Simulation summary

Crystal, Symmetry, Case, Method, Remark, Result, measured
Gd₂Ti₂O₇, "Fd3̄m, #227", -, GGA-PBEsol, -, highest spin magnetic moment among all atomic sites 6.827 μ_B, "ordered moment 7 μB (pyrochlore, polycrystal, for Gd, 0.8 K, on the ordered three quarters of Gd spins, intermediate phase, 160Gd-enriched, polarised neutron diffraction)"
GaAl5P3As3, Pm, "neutral As vacancy (site 1 of 3), 24-atom cell", r2SCAN meta-GGA, -, highest spin magnetic moment among all atomic sites 0.079 μ_B, -
CaEuPBr, "P2/m, #10", -, PBEsol+SOC, -, highest spin magnetic moment among all atomic sites 6.516 μ_B; largest absolute orbital contribution to an atom's magnetic moment 0.339 μ_B, -
SrAgCrTe₃, "P2₁/m, #11", -, BEEF-vdW, -, highest spin magnetic moment among all atomic sites 3.217 μ_B, -
MgFeCo3O8, R-3m, -, HSE06 hybrid DFT, -, highest spin magnetic moment among all atomic sites 3.909 μ_B, -
Cs₂VBr₆, "Fm3̄m, #225", -, GGA-PBEsol, -, highest spin magnetic moment among all atomic sites 1.058 μ_B, -
InMnVF₆ (112̄0) surface, "P312, #149", film thickness 8.2 Å, PBEsol+U, -, highest spin magnetic moment among all atomic sites 4.701 μ_B, -
CsFeMo₂O₈, "P3̄, #147", -, GGA-PBEsol, not the ground state, highest spin magnetic moment among all atomic sites 3.888 μ_B, -